Simulation summary

[RPBE on rescaled r2SCAN geometries] MoSi2 (space group I4/mmm), freestanding (001) thin film (t = 0.78 nm), 6-atomic-layer slab, both surfaces Si-terminated, unrelaxed spacing of 1.29 Å to the subsurface Mo layer, T = 300 K, transport along [010] (remark: not checked against measurements; very sensitive to the Fermi level): ballistic conductance per unit width G/W = 3.46 G₀/nm, ballistic Landauer conductance per cross-sectional area G/A = 0.340 ×10¹⁵ S/m², specific ballistic conductance (G/A) divided by its bulk value = 3.05, σ/σ_bulk in the constant relaxation time approximation with τ = τ_bulk = 2.29
[TASK on r2SCAN+rVV10 geometries] a shorted capacitor of polar (Pca21) Hf0.5Zr0.5O2 (111) between Ru(0001) electrodes, 6 cation planes thick, ordered alloy, hcp Ru strained to fit the film, abrupt single-domain model, polarization counted from cubic fluorite, with W in place of all the outermost cations and 1 O added for each outermost cation at its top interface, polarized away from the top interface (remark: not checked against measurements; the film became distorted at an interface): electric field across the film thickness (negative when opposing the polarisation) = 1.1 MV/cm